First-principles data

| Crystal | Symmetry | System | Theory | Remark | Electron effective mass [m₀] | experiment |
|---|---|---|---|---|---|---|
| orthorhombic ZrHf2GeO8 | Cmmm, orthorhombic | - | DFT-PBEsol | - | 0.68 | - |
| trigonal CrMgRbCl6 | P312, trigonal | - | DFT-PBEsol | doubtful: two programs disagree under PBEsol | 6.82 | - |
| GeNH6F | R3m | - | rev-vdW-DF2 | - | 0.60 | - |
| monoclinic C8H8I4 | P21/c, monoclinic | uniaxial strain ∥ [010]: +1% | HSE06+D3(BJ) | - | 1.66 | - |
| orthorhombic ordered SrSe0.4S0.4Te0.2 | Immm, orthorhombic | - | DFT-PBEsol | doubtful | 0.40 | - |
| monoclinic Zr3CaSrO8 | Cm, monoclinic | - | DFT-PBEsol | - | 1.12 | - |
| BaZrV2O8 | P-3m1 | - | TASK | - | 1.23 | - |
| rhombohedral AuRbF6 | R-3, rhombohedral | - | vdW-DF-C09 | doubtful | 5.69 | - |
| rhombohedral SnMgPb2Te4 | R3m, rhombohedral | - | DFT-PBEsol | - | 0.15 | - |
| cubic AlIrVLi | F-43m, cubic | - | hybrid DFT (HSE06) | - | 0.58 | - |
| monoclinic C4Br6 | C2/m, monoclinic | - | DFT (LDA) | doubtful | 1.70 | - |
| Sr3MgFe2O9 | P-3m1 | -1.5% biaxial strain in the (0001) plane | DFT (r2SCAN) | - | 0.60 | - |
| orthorhombic Ti2ZrBa3O9 | Cmmm, orthorhombic | at a pressure of 6 GPa | vdW-DF3-opt1 | - | 0.60 | - |
| h-tungstia | P6/mmm, hexagonal | strained +3.38% in shear between [1-100] and [0001] | SOGGA | - | 0.24 | unstrained WO3 (P21/c): electron mass = 0.9 m_e (298 K, approximate value) |
| hexagonal SrCsCO3F | P-6m2, hexagonal | -1% (11-20) biaxial strain | hybrid DFT (HSE06) | - | 0.52 | - |
| monoclinic CdCu2GeS2Se2 | C2, monoclinic | - | DFT (r2SCAN) | - | 0.08 | - |
| monoclinic Sr3WO6 (tristrontium tungstate) | C2/m, monoclinic | +2% equibiaxial strain in (010), other strain components zero | DFT (r2SCAN) | - | 1.01 | - |
| rhombohedral PbInTlCaBr6 | R3, rhombohedral | - | TASK | doubtful | 1.19 | - |
| orthorhombic In2CuNaSe4 | Aem2, orthorhombic | - | DFT (r2SCAN) | doubtful: the gap is so narrow that the bands may be inverted | 0.10 | - |
| monoclinic Si3TeO8 | C2, monoclinic | in the unit cell of TeSe3O8 | hybrid DFT (HSE06) | - | 1.57 | - |
| triclinic ICl3 (iodine(III) chloride) | P-1, triclinic | at a pressure of 1.5 GPa | mTASK | doubtful | 0.73 | - |
| trigonal Sr3NiNb2O9 (strontium nickel niobate) | P-3m1, trigonal | - | optB88-vdW | doubtful | 0.99 | - |
| monoclinic C4H6N6S3 | C2/c, monoclinic | - | rVV10 | doubtful | 5.91 | - |
| monoclinic ordered Ba0.5Sr0.5In2O4 | Pm, monoclinic | at a pressure of 8 GPa | DFT (r2SCAN) | - | 0.33 | - |